{"formula": "polar Pca2_1 HfO2(001) slab between the C faces of two TiC(111) electrodes shorted together", "case": "8 cation planes thick, rock-salt TiC strained to fit the film, single domain, polarization counted from cubic fluorite", "xc": "TASK on r2SCAN+rVV10 geometries", "remark": "not checked against measurements; an electrode reconstructed; an interface reacted", "out-of-plane electric field in the film (negative if it opposes the polarization) [MV/cm]": 7.4}
{"formula": "polar Pca2_1 Hf0.5Zr0.5O2(001) slab between the Ti faces of two TiN(111) electrodes shorted together", "case": "8 cation planes thick, ordered alloy, rock-salt TiN strained to fit the film, abrupt single-domain model, polarization counted from cubic fluorite, with 1/2 O added and 1/2 H added for each outermost cation at its top interface, polarized away from the top interface", "xc": "RPBE on r2SCAN+rVV10 geometries", "remark": "not checked against measurements; the film became distorted at an interface", "out-of-plane electric field in the film (negative if it opposes the polarization) [MV/cm]": -2.3}
{"formula": "wurtzite ZnO(0001) capacitor with short-circuited Ta(110) electrodes", "case": "8-cation-layer film, bcc Ta coherently strained to the film, monodomain", "xc": "PBEsol on r2SCAN+rVV10 geometries", "remark": "not checked against measurements; an electrode reconstructed; an interface reacted; a band edge is near the Fermi level in r2SCAN+rVV10, so carriers may spill into the film", "out-of-plane electric field in the film (negative if it opposes the polarization) [MV/cm]": 2.9}
{"formula": "wurtzite Al0.67Sc0.33N(0001) capacitor with short-circuited Mo(110) electrodes", "case": "8 cation planes thick, ordered alloy with zigzag chains of the rarer cation, bcc Mo strained to fit the film, single domain, with 1/3 O added for each outermost cation at its top interface, polarized toward the top interface", "xc": "TASK on r2SCAN+rVV10 geometries", "remark": "not checked against measurements; an interface reacted", "out-of-plane electric field in the film (negative if it opposes the polarization) [MV/cm]": 1.7}
{"formula": "a shorted capacitor of polar (Pca21) Hf0.5Zr0.5O2 (001) between RuAl(110) electrodes", "case": "8 cation planes thick, ordered alloy, CsCl-type RuAl strained to fit the film, abrupt single-domain model, polarization counted from cubic fluorite, with 1 O added for each outermost cation at its top interface, polarized toward the top interface", "xc": "RPBE on r2SCAN+rVV10 geometries", "remark": "not checked against measurements", "out-of-plane electric field in the film (negative if it opposes the polarization) [MV/cm]": -0.3}
{"formula": "wurtzite-type AlN(0001) capacitor with Ti-terminated TiN(111) electrodes at zero bias", "case": "8 cation planes thick, rock-salt TiN strained to fit the film, abrupt single-domain model, with 1/3 N added for each outermost cation at its top interface, polarized away from the top interface", "xc": "TASK on r2SCAN+rVV10 geometries", "remark": "not checked against measurements", "out-of-plane electric field in the film (negative if it opposes the polarization) [MV/cm]": -2.5}
{"formula": "polar Pca2_1 Hf0.5Zr0.5O2(001) slab between the O faces of two IrO2(100) electrodes shorted together", "case": "8 cation planes thick, ordered alloy, rutile IrO2 strained to fit the film, abrupt single-domain model, polarization counted from cubic fluorite, with 1/2 O added for each outermost cation at its top interface, polarized toward the top interface, reached by spontaneous reversal from the opposite polarity", "xc": "RPBE on r2SCAN+rVV10 geometries", "remark": "not checked against measurements", "out-of-plane electric field in the film (negative if it opposes the polarization) [MV/cm]": -5.2}
{"formula": "ferroelectric o-phase (Pca21) HfO2 (001) layer between two grounded Ir (111) contacts", "case": "single-domain film of 8 cation layers, sharp interfaces, fcc Ir electrodes strained to the film lattice, P relative to cubic fluorite", "xc": "LDA on r2SCAN+rVV10 geometries", "remark": "not checked against measurements; the electrode is strained by up to 6.4%", "out-of-plane electric field in the film (negative if it opposes the polarization) [MV/cm]": 1.6}
{"formula": "polar orthorhombic Hf0.5Zr0.5O2(111) thin film (space group Pca2_1) with platinum (111) top and bottom electrodes shorted together", "case": "6 cation planes thick, ordered alloy, fcc Pt strained to fit the film, abrupt single-domain model, polarization counted from cubic fluorite, with 1/2 H added for each outermost cation at its top interface, polarized toward the top interface", "xc": "TASK on r2SCAN+rVV10 geometries", "remark": "not checked against measurements; an electrode reconstructed", "out-of-plane electric field in the film (negative if it opposes the polarization) [MV/cm]": -2.0}
{"formula": "wurtzite AlN(0001) sandwiched between short-circuited Ru(0001) electrodes", "case": "8 cation planes thick, hcp Ru strained to fit the film, abrupt single-domain model, with 1/3 H added for each outermost cation at its top interface, polarized toward the top interface", "xc": "r2SCAN+rVV10", "remark": "not checked against measurements", "out-of-plane electric field in the film (negative if it opposes the polarization) [MV/cm]": 0.6}
{"formula": "ferroelectric t-PbZr0.5Ti0.5O3(001) (P4mm) between (001)-oriented nickel plates with no voltage across them", "case": "17 cation layers thick, (Zr,Ti)O2-terminated, ordered alloy, fcc Ni electrodes strained to the film, abrupt single-domain model", "xc": "PBEsol on r2SCAN+rVV10 geometries", "remark": "not checked against measurements; carriers spilled into the film in r2SCAN+rVV10, so barriers and fields reflect a pinned band edge, not the interface", "out-of-plane electric field in the film (negative if it opposes the polarization) [MV/cm]": -4.3}
{"formula": "tetragonal P4mm BaTiO3 (001) grown on a SrO-terminated SrRuO3(001) bottom electrode and capped with an Ir(001) top electrode, in short circuit", "case": "film of 17 cation planes, TiO2-terminated on both sides, cubic SrRuO3 perovskite and fcc iridium adopting the film's in-plane lattice, abrupt single-domain model, polarized away from the top interface by spontaneous reversal from the opposite polarity", "xc": "TASK on r2SCAN+rVV10 geometries", "remark": "not checked against measurements; sensitive to spin; a band edge is near the Fermi level in r2SCAN+rVV10, so carriers may spill into the film", "out-of-plane electric field in the film (negative if it opposes the polarization) [MV/cm]": -0.9}
{"formula": "wurtzite-type Ga0.67Sc0.33N(0001) capacitor with C-terminated TaC(111) electrodes at zero bias", "case": "8-cation-layer film, minority cations ordered in zigzag chains, NaCl-type TaC electrodes strained to the film's lattice, monodomain, sharp interfaces", "xc": "r2SCAN+rVV10", "remark": "not checked against measurements", "out-of-plane electric field in the film (negative if it opposes the polarization) [MV/cm]": 1.8}
{"formula": "wurtzite Al0.86B0.14N(0001) capacitor with short-circuited Cu(111) electrodes", "case": "8-cation-layer monodomain film, zigzag-chain ordering of the minority cation, abrupt interfaces, face-centered cubic copper strained to match", "xc": "RPBE on r2SCAN+rVV10 geometries", "remark": "not checked against measurements; the electrode is strained by up to 6.1%", "out-of-plane electric field in the film (negative if it opposes the polarization) [MV/cm]": -3.3}
{"formula": "polar Pca2_1 Hf0.5Zr0.5O2(001) slab between the Ta faces of two TaN(111) electrodes shorted together", "case": "thickness 8 cation planes, ordered alloy, rock-salt TaN strained to the film's in-plane lattice, abrupt single-domain, P relative to the cubic fluorite reference, top interface reduced by 1/2 O per outermost cation, P oriented toward the top interface", "xc": "PBEsol on r2SCAN+rVV10 geometries", "remark": "not checked against measurements; an electrode reconstructed", "out-of-plane electric field in the film (negative if it opposes the polarization) [MV/cm]": -1.8}
{"formula": "shorted MIM structure with TaC(001) plates and a (001)-oriented Pca2_1 Hf0.5Zr0.5O2 insulator", "case": "NaCl-type TaC strained onto a cation-ordered film of 8 cation planes, sharp-interface monodomain model, polarization relative to the cubic CaF₂-type structure", "xc": "PBEsol on r2SCAN+rVV10 geometries", "remark": "not checked against measurements; the electrode is strained by up to 5.3%", "out-of-plane electric field in the film (negative if it opposes the polarization) [MV/cm]": -8.0}